First-principles data

HSE06 on r2SCAN+rVV10 geometries gives polar orthorhombic Pca2₁ Hf0.5Zr0.5O2 with Y on an Hf site paired with a vacant O site at the 180° domain wall on (100) (with the tetragonal pattern reversed and the polar layers in register, cations ordered in planes that alternate along c, charge +1, defect at (0, 0, 0) and (0.25, -0.25, -0.25) of the non-polar parent's cell, 3-fold O site, one defect per 51 Å² of wall, wall moving with oxygen crossing the cation plane) (remark: not checked against measurements) a DW migration barrier, defect-free, same wall area of 0.106 eV.

LC-ωPBE-D3(BJ)/SMD//B3LYP-D4 gives aqueous In-Sb scission with H3PO4 as the etching species (In(OH)2(H2O)-SbH2 cluster for InSb) (3 additional explicit water molecules, 1 M etchant, pathway in which the metal first binds the incoming group) (remark: this method missed its lab check; the change with temperature is unreliable; the metal has fewer neighbors than in many solids, so may react far more easily than its film; the metal may hold too few waters; ωB97M-V's barriers on metals are below measured ones) a base-10 logarithm of the per-bond Eyring rate in s⁻¹ at 80 °C and an etchant concentration of 1 mol L⁻¹ of -2.0 and a base-10 logarithm of the per-bond Eyring rate in s⁻¹ at 160 °C and an etchant concentration of 1 mol L⁻¹ of 0.7.